AuIn₂Sn₂(001) (space group C2/m), 12.7 Å slab by GGA-PBE -> electronic DOS in a window of about ±0.2 eV centered on the Fermi energy 0.504 states/eV per atom
Nb2SiC (space group P4/mmm) by PET-OMAD-S (machine-learned potential) -> shear modulus (VRH average) 89.98 GPa, aggregate Young's modulus Y (VRH) 235.8 GPa, c11 330.4 GPa, c12 198.2 GPa, c13 94.65 GPa, c33 424.6 GPa
ordered In₀.₆Ga₀.₄P₀.₈As₀.₂ (space group Cm), point defect As_P (q = 0) (site 3 of 4), cell size N_atoms = 30 by GGA-PBEsol -> calculated widest gap in the density of states around EF 0.380 eV, calculated occupied-unoccupied gap 0.380 eV
Cd₃Ga₂SnO₈ (space group Cm) by MACE-MPA-0 (machine-learned potential) -> shear modulus (VRH average) 35.95 GPa, aggregate Young's modulus Y (VRH) 98.81 GPa, ν_VRH 0.374, polycrystalline longitudinal elastic wave velocity vl 5.281 km s⁻¹, aggregate shear-wave velocity VS 2.366 km s⁻¹, θD from the mean sound velocity 334.9 K